First-principles data

## an SnS-type monolayer of PbGeSe2 (Ge and Se above, Pb and Se below), relaxed from a polar start
r²SCAN+rVV10 results
remark: not checked against measurements; another form is lower than the polar one
shortest Pb–Se bond length for 5-coordinate Pb: 2.77 Å
longest Pb-Se distance for 5-coordinate Pb: 3.20 Å
shortest Ge–Se bond length for 5-coordinate Ge: 2.53 Å
longest Ge-Se distance for 5-coordinate Ge: 3.47 Å